HSE06 on r2SCAN geometries run on amorphous phase of In-Ga-Zn-O with 1:3:2 cation stoichiometry, O atom (neighbours Ga at 1.82 Å (which has 4 O), Zn at 1.94 Å (4 O), Zn at 1.98 Å (4 O); 2.89 Å from the defect) at an O vacancy (charge +2; the missing O was bonded to 3 Ga; nearest metals Ga at 2.3 Å, Ga at 2.6 Å, Ga at 2.8 Å, Ga at 2.8 Å and Zn at 2.9 Å) (remark: such values missed their lab check; a learned potential made the glass) finished: ¹⁷O quadrupole coupling C_Q (eQV_zz/h) = 4.92 MHz, asymmetry parameter of the nuclear quadrupole interaction = 0.63
scalar-relativistic r2SCAN run on isolated system of one neutral zirconium atom and one neutral ruthenium atom, lowest-lying electronic state obtained finished: splitting between the two lowest-energy electron configurations found (R = 1.3 Å) = 0.61 eV, splitting between the two lowest-energy electron configurations found (R = 1.4 Å) = 0.60 eV, splitting between the two lowest-energy electron configurations found (R = 1.5 Å) = 0.65 eV, splitting between the two lowest-energy electron configurations found (R = 1.6 Å) = 0.75 eV
r2SCAN ΔSCF on r2SCAN+rVV10 geometries run on α-cristobalite SiO2(101) with 4.9 single silanols per nm², O atom (in C8H13HfO; bonded to C and Hf; accepting an H bond from O) of the adsorbed product of the step O-H* + Hf(MeCp)2Me(OMe) → O-Hf(MeCp)Me(OMe)* + MeCpH, coverage 0.61 per nm² (remark: not checked against measurements; the product may have lower forms) finished: core-level O 1s binding-energy shift (relative to O bonded to C and Hf in gaseous Hf(MeCp)2Me(OMe)) = 0.78 eV, initial-state part of the O 1s shift (relative to O bonded to C and Hf in gaseous Hf(MeCp)2Me(OMe)) = 1.27 eV, final-state (screening) part of the O 1s shift (relative to O bonded to C and Hf in gaseous Hf(MeCp)2Me(OMe)) = -0.49 eV
TASK on r2SCAN geometries run on As-substituted 4H-SiC (P63mc, 2.78% of Si atoms replaced, dopant density 1.3×10²¹ cm⁻³), dopants: neutral and periodic, site: quasi-cubic, neighbors: 4 C, lattice: undoped r2SCAN, site symmetry: 3m, SOC: off (remark: not checked against measurements; another form is close in energy, and other methods may prefer it) finished: height of the Fermi level above the conduction band bottom for rigid-band doping of the pure crystal to the same free-electron density = 0.431 eV, electronic density of states at EF from the undoped band structure, rigidly filled with the same number of conduction electrons = 7.2e+21 per eV per cm³
PW6B95-D3(BJ)//ωB97X-D3(BJ) run on vapor-phase SiH2 insertion into a bond of RhCl3 producing Rh(SiH2Cl)Cl2 (remark: the same calculation in ωB97M-V missed its lab check on transition metals' reaction enthalpies; a ground state's spin is unsure) finished: heat of reaction ΔH at 298 K = -413.8 kJ mol⁻¹
RPBE run on vacancy left by removing one Hf atom from the Hf-terminated (110) surface of CuAl2-type Hf2Si, lowest-energy displacement pattern found for the top atoms in the termination's own unit cell (remark: not checked against measurements; uses lower magnetic states in which it wasn't relaxed; this form of the face wouldn't be stable in equilibrium) finished: ΔEf^eff vs. stoichiometric bulk at 300 °C = 0.53 eV
PBE0-D3(BJ)//ωB97X-D3(BJ) run on gas-phase dissociation MoO2(Me-amd)2 → MoO2(Me-amd) + Me-amd, Me-amd: N,N'-dimethylacetamidinato (remark: not checked against measurements) finished: bond strength (BDE, 0 K) = 2.72 eV
r2SCAN on r2SCAN+rVV10 geometries run on amorphous InGaZnO4 with 6.9 OH per nm², surface Ga atom (bonded to 3 O, and to O of the adsorbate; 1.1 Å below the adsorbate-free surface's top heavy atom) beside the adsorbed product of the step O-GaMe2* + H2O → O-GaMe(OH)* + CH4 (earlier: GaMe3 binds at O-H and loses Me as CH4), coverage 0.86 per nm² (remark: one small patch, and a learned potential made the glass; the surface is metastable, as it has a lower form; the product may have lower forms) finished: net Bader charge of the gallium atom in the ground state = 1.91 e, Bader atomic charge q(Ga) in the core-hole final state, hole charge counted = 2.31 e
HSE06 + Boltzmann transport with a constant mean free path run on AlHfNi (P-62m), DFT-r2SCAN optimised crystal structure (remark: the same calculation in r2SCAN missed its lab check; so anisotropic that a polycrystal's value can lie far from the mean) finished: ordinary RH (B ∥ a, B → 0, 295 K) = 2.69 ×10⁻¹⁰ m³/C, initial slope dρ_H/dB of the ordinary Hall resistivity at 295 K for B ∥ c (negative if electron-like) = 139 ×10⁻¹⁰ m³/C, orientationally averaged weak-field ordinary Hall coefficient at 295 K = 48.2 ×10⁻¹⁰ m³/C
r2SCAN+rVV10//rev-vdW-DF2 run on the reaction O2* → 2 O* on Rh(111) precovered with 1.9 (EtCp) per nm², 1.57 nm² cell (remark: the same calculation in rev-vdW-DF2 missed its lab check on clean surfaces' barriers; the slab's lower magnetic state isn't used) finished: forward activation barrier from the adsorbed reactant = 0.13 eV, ETS − E(separately adsorbed products) = 2.59 eV
r2SCAN-D4//ωB97X-D3(BJ) run on gaseous SnBr⁻, triplet, anion of: tin monobromide (remark: the singlet is spin-contaminated, so the true gap is probably about twice this) finished: singlet–triplet splitting ΔEST (singlet minus triplet, no ZPE) = 0.20 eV
ωB97M-V//ωB97X-D3(BJ) run on gas-phase dissociation PCl2(OSiMe3)⁻ → PCl2 + OSiMe3⁻ (remark: not checked against measurements) finished: fragmentation energy at 0 K = 2.45 eV
r2SCAN meta-GGA run on (O2)_i in amorphous In–Ga–Zn–O (In:Ga:Zn = 3:2:1), next to a cavity, relaxed structure at charge 0: triplet O2 bound to In through one O at 2.63 Å, second O not metal-bound, EF at CBM, vs. O2(g) (remark: a learned potential made the glass; not checked against measurements, and a related check on crystals missed; without dispersion; one site in one model) finished: formation energy in charge state 0 = 0.53 eV, formation energy in charge state -1 = -0.13 eV, formation energy in charge state -2 = -0.11 eV
rev-vdW-DF2 run on substitutional Cu at the Mo site 3.1 Å below the Si-terminated (112) surface of tetragonal MoSi2 finished: Cu z-coordinate relative to the top atoms of the clean slab (positive towards vacuum) = -3.29 angstrom, deviation of the copper atom from the regular lattice position = 0.22 angstrom, distance between Cu and the closest Si atom = 2.45 angstrom, Bader charge of the copper atom = -0.13 e, largest atomic displacement in the host lattice = 0.31 angstrom
transition-state theory on rev-vdW-DF2//r2SCAN+rVV10 run on bare Mo(110), reaction Ru(tmm)(CO)3 → Ru(tmm)(CO)2* + CO* (Ru(tmm)(CO)3 = tricarbonyl(trimethylenemethane)ruthenium), 1.12 nm² cell, gas at 10 Pa (remark: this method missed its lab check on sticking probabilities; a lower path may exist; the adsorbed molecule has a nearly broken bond; the product can fall back, so it assumes a further step that takes 1 s) finished: log10 of the net turnover frequency in s⁻¹ at 150 °C, neglecting competing reactions = 1.8, log10 of the net turnover frequency in s⁻¹ at 250 °C, neglecting competing reactions = 1.6, log10 of the net turnover frequency in s⁻¹ at 350 °C, neglecting competing reactions = 1.5, log10 of the net turnover frequency in s⁻¹ at 450 °C, neglecting competing reactions = 1.4
r2SCAN+rVV10 run on freestanding (110)-oriented tetragonal HfO2 (P42/nmc) thin film with a thickness of 6 cation layers, Miller indices based on a 3.6 × 3.6 × 5.2 Å unit cell, each surface carrying 1 extra O in peroxide form per 26 Å² cell (remark: the same calculation in HSE06 missed its lab check; it may have no barrier to the lower form; only metastable; the k-mesh can miss a band edge) finished: ionization energy (IE) from the bulk VBM to the mean vacuum level of the two faces = 8.00 eV
HSE06 on r2SCAN+rVV10 geometries run on t-HfO2 (space group P42/nmc) co-doped with 12.5% Y and 6.25% Si on cation sites plus 3.12% compensating V_O per O site, σ = 0, single SQS configuration, Hf26Y4Si2O62 (remark: not checked against measurements; the polar phase is strongly distorted) finished: ΔE_HOMO relative to the polar Pca2_1 phase, aligned at the anions = -0.11 eV, E_CBM − E_CBM(polar Pca21 phase), aligned at the anions = 0.40 eV
ωB97X-D3(BJ) run on gaseous SbO2(OH)⁻, doublet, anion of: hydroxodioxoantimony finished: highest Hirshfeld spin population on one terminal oxygen atom bound to the central antimony = 0.34, Hirshfeld spin on the coordinated OH group = 0.05
r2SCAN meta-GGA run on beta-N4Si3, antisite Si on the N sublattice paired with B on the Si site, charge +2, C1 symmetry, local vibrational mode: the 2nd highest of 2, in a phonon gap (remark: its lab check passed, but had no case like this; may lie within the host's longitudinal optical band) finished: harmonic vibrational frequency shift on substituting ¹⁰B for the defect's ¹¹B = 3.6 1/cm
HSE06 hybrid DFT run on Ti adsorbed on free-standing monolayer 1T-PtSe2 finished: lowest-energy charge state for a mid-gap Fermi level = 0.00 e, maximum stable defect charge q_max = 1 e, lowest thermodynamically stable charge state = -1 e
r2SCAN+rVV10 run on Pca2₁ Hf0.5Zr0.5O2 with 6.25% Y on cation sites, compensated by vacancies on 1.56% of O sites, single-domain (111) epitaxial film at -1% in-plane biaxial strain, single Hf15Zr15Y2O63 SQS, 1 ∥ long axis, 3 ∥ polarization defined relative to the fluorite phase (remark: not checked against measurements) finished: piezoelectric coefficient e33 = -1.53 C m⁻², piezoelectric coefficient e31 = -1.04 C m⁻², piezoelectric coefficient e32 = -1.57 C m⁻², piezoelectric coefficient e15 = -0.13 C m⁻², piezoelectric coefficient e24 = 0.68 C m⁻²
DFT-LDA run on perovskite SrTiO3 with 4 Ca for Sr in 8 formula units, one quasi-random cell, (001) film clamped to the lattice of SrMoO3, space group Pm (remark: not checked against measurements; for one orientation of the dopants) finished: mean in-plane stress (positive for tension) = 5.1 GPa, biaxial strain (positive = tensile) = 2.52 %
CCSD(T)//ωB97X-D3(BJ) run on gas-phase dissociative electron attachment e⁻ + ScH(OMe)2 → ScH(OMe) + OCH3⁻ (remark: not checked against measurements) finished: thermochemical reaction threshold ΔE(0 K) = 3.75 eV
DFT (PBEsol) run on monoclinic O2Zr (P21/c), interstitial Hf, in the energetically most favorable arrangement on its migration route (remark: a rival form or path lies close; not checked against measurements) finished: trace of the relaxation volume tensor for q = +4, EF at the VBM = 17.4 Å3, relaxation volume (charge state +4, electron reservoir at the CBM) = 21.2 Å3